{"formula": "CsNa2O4V", "sg": "I-42m", "xc": "PBEsol", "remark": "doubtful", "mh* (harmonic average over directions) [mₑ]": 2.065}
{"formula": "C4H3N3", "sg": "Pc", "xc": "r2SCAN+D3(BJ)", "remark": "doubtful", "mh* (harmonic average over directions) [mₑ]": 5.724}
{"formula": "I3Lu", "sg": "P6_3/m", "case": "+5.4% shear deformation between [0001] and [11-20]", "xc": "rev-vdW-DF2", "mh* (harmonic average over directions) [mₑ]": 0.462, "E_strain [meV atom⁻¹]": 3.663, "shear component of the stress tensor [GPa]": 0.519}
{"formula": "Al3PAs2", "sg": "I-4m2", "xc": "PBEsol", "mh* (harmonic average over directions) [mₑ]": 0.268, "shear modulus (VRH average) [GPa]": 41.46, "polycrystalline Young's modulus (Hill) [GPa]": 105.4, "elastic tensor component C11 [GPa]": 140.9, "elastic tensor component C12 [GPa]": 32.33}
{"formula": "Ba4SnBr10", "sg": "I4/m", "xc": "GLLB-SC", "mh* (harmonic average over directions) [mₑ]": 2.111}
{"formula": "CuBC4N4", "sg": "P-43m", "xc": "HSE06", "remark": "doubtful", "mh* (harmonic average over directions) [mₑ]": 4.760}
{"formula": "monoclinic benzene (C6H6)", "case": "under biaxial strain of +3% in the (001) plane", "xc": "mTASK", "remark": "doubtful", "mh* (harmonic average over directions) [mₑ]": 3.788}
{"formula": "La8O8STe3", "sg": "P4/mmm", "xc": "SG4", "remark": "doubtful", "mh* (harmonic average over directions) [mₑ]": 0.554}
{"formula": "C10H10Au2Cl2N2Se2", "sg": "P-1", "xc": "LDA", "mh* (harmonic average over directions) [mₑ]": 3.778}
{"formula": "Cl5Cs2In", "sg": "P4/mmm", "case": "-0.5% [100] uniaxial strain", "xc": "PBEsol", "remark": "doubtful", "mh* (harmonic average over directions) [mₑ]": 1.563}
{"formula": "C10H22", "sg": "P-1", "case": "at 1 GPa", "xc": "HSE06+D3", "remark": "doubtful", "mh* (harmonic average over directions) [mₑ]": 2.274}
{"formula": "BeSe5Zn4", "sg": "I-4", "xc": "r2SCAN", "mh* (harmonic average over directions) [mₑ]": 0.318}
{"formula": "C14H22CuN4", "sg": "P-1", "xc": "r2SCAN+D3(BJ)-ATM", "remark": "doubtful", "mh* (harmonic average over directions) [mₑ]": 7.710}
{"formula": "MoTe2", "sg": "P-6m2", "case": "2 GPa", "xc": "LDA", "mh* (harmonic average over directions) [mₑ]": 2.905}
{"formula": "LuN4O2Ta2Y", "sg": "Fmm2", "xc": "WC", "mh* (harmonic average over directions) [mₑ]": 0.322}
{"formula": "BrI3Mg4S2", "sg": "Cm", "xc": "r2SCAN+D3(BJ)", "mh* (harmonic average over directions) [mₑ]": 0.565, "shear modulus (VRH average) [GPa]": 15.47, "polycrystalline Young's modulus (Hill) [GPa]": 38.94, "Poisson's ratio (Hill)": 0.259}
{"formula": "Li2SnTe3", "sg": "Imm2", "xc": "vdW-DF-C09", "remark": "doubtful", "mh* (harmonic average over directions) [mₑ]": 1.008}
{"formula": "As2CdNa4", "sg": "R-3m", "xc": "TASK", "mh* (harmonic average over directions) [mₑ]": 0.993}
{"formula": "C12H8O2S", "sg": "C2/c", "xc": "r2SCAN+D3(BJ)", "mh* (harmonic average over directions) [mₑ]": 2.894}
{"formula": "AlCl4Ga3S4", "sg": "Cm", "xc": "r2SCAN", "mh* (harmonic average over directions) [mₑ]": 1.902}
{"formula": "BaSc2Se4O12", "sg": "P-1", "xc": "PBEsol", "mh* (harmonic average over directions) [mₑ]": 1.675}
{"formula": "HfSSe", "sg": "C2/m", "xc": "mBEEF", "mh* (harmonic average over directions) [mₑ]": 0.316}
{"formula": "Li3CuCl4", "sg": "R3m", "xc": "r2SCAN", "mh* (harmonic average over directions) [mₑ]": 1.741}
{"formula": "KLaTe4", "sg": "P4/nbm", "xc": "r2SCAN", "mh* (harmonic average over directions) [mₑ]": 0.471, "shear modulus (VRH average) [GPa]": 15.71, "polycrystalline Young's modulus (Hill) [GPa]": 39.12, "elastic tensor component C11 [GPa]": 54.55, "elastic tensor component C12 [GPa]": 30.81}
{"formula": "Ge2O7Sc2", "sg": "C2/m", "case": "fixed Sc2Si2O7 cell", "xc": "PBEsol", "remark": "doubtful", "mh* (harmonic average over directions) [mₑ]": 1.672}
{"formula": "C10H24P2O4", "sg": "C2/m", "case": "2 GPa", "xc": "r2SCAN+D3(BJ)", "remark": "doubtful", "mh* (harmonic average over directions) [mₑ]": 2.379}
{"formula": "Xe", "sg": "Fm-3m", "xc": "r2SCAN+D3(BJ)", "remark": "doubtful", "mh* (harmonic average over directions) [mₑ]": 1.521}
{"formula": "Al2BaGa2O7", "sg": "P6_3/m", "case": "4.5 GPa", "xc": "r2SCAN+rVV10", "mh* (harmonic average over directions) [mₑ]": 2.168}
{"formula": "GaLaSeTe", "sg": "Pm", "xc": "r2SCAN", "mh* (harmonic average over directions) [mₑ]": 0.458}
{"formula": "LiNiSnY", "sg": "F-43m", "xc": "PBEsol+SOC", "mh* (harmonic average over directions) [mₑ]": 0.317}
{"formula": "Cd2MgTe4Zn", "sg": "R3m", "case": "under biaxial strain of -1.5% in the (0001) plane", "xc": "PBEsol", "mh* (harmonic average over directions) [mₑ]": 0.239, "E_strain [meV atom⁻¹]": 3.642, "average in-plane normal stress (+ tensile, − compressive) [GPa]": -1.129}
{"formula": "C6Cl6", "sg": "P21/c", "case": "+0.5% biaxial strain in the (100) plane", "xc": "HSE06+D3", "remark": "doubtful", "mh* (harmonic average over directions) [mₑ]": 3.592}